Simulation summary

hexagonal Sc$_2$Fe$_3$Si (space group P6$_3$/mmc) | r2SCAN | epitaxial strain on silicon (111) at the optimal symmetry-conserving lattice match 11.0 % | minimum coincidence cell area A$_{min}$ on Si(111) (misfit ≤ 2%) 90 Å² | misfit strain ε on Si(111) (optimal simple match with symmetry preserved) 22.9 % | lattice mismatch strain with Si(111) at the best simple match 17.2 %